Computed values

Calculations on a defect pair of indium incorporated on the hafnium sublattice and the lithium interstitial in monoclinic hafnium dioxide (charge +1, spin 1/2, about C1 symmetry, nucleus: O with 3 Hf at 2.04 to 2.12 Å, 2.78 Å from the atom with the most spin) with r2SCAN on HSE06 geometries (remark: in a test radical the isotropic part was over 25% off the all-electron value) yield a Fermi contact hyperfine coupling a_iso of ¹⁷O of -6.87 MHz and an axial component of the ¹⁷O hyperfine tensor, (A∥ − A_iso)/2 of -7.48 MHz.

Calculations on a defect pair of yttrium incorporated on the aluminum sublattice and yttrium incorporated on the aluminum sublattice in corundum (aluminium oxide) (charge -1, spin 1/2, about C1 symmetry, nucleus: O with 3 Al at 1.81 to 2.04 Å and 1 Y at 2.26 Å, 3.09 Å from the atom with the most spin) with DD-PBE0 on HSE06 geometries yield a Fermi contact hyperfine coupling a_iso of ¹⁷O of -51.0 MHz, an axial component of the ¹⁷O hyperfine tensor, (A∥ − A_iso)/2 of -3.41 MHz, an oxygen-17 quadrupole coupling constant (QCC) of 3.63 MHz and a net unpaired spin inside the atomic Voronoi polyhedron of 0.057 electrons.

With HSE06, we obtain for indium incorporated on the zirconium sublattice in monoclinic zirconium oxide (charge +1, spin 1, about C1 symmetry, nucleus: O with 3 Zr at 2.04 to 2.22 Å, 2.84 Å from the atom with the most spin) (remark: a lower, rearranged state exists) a Fermi contact hyperfine coupling a_iso of ¹⁷O of -2.87 MHz, an axial component of the ¹⁷O hyperfine tensor, (A∥ − A_iso)/2 of -2.92 MHz, an oxygen-17 quadrupole coupling constant (QCC) of -1.22 MHz, a quadrupolar asymmetry parameter ηQ of 0.86, a net unpaired spin inside the atomic Voronoi polyhedron of 0.032 electrons and a s-projected spin magnetization within the atom's PAW sphere of 0.001 electrons.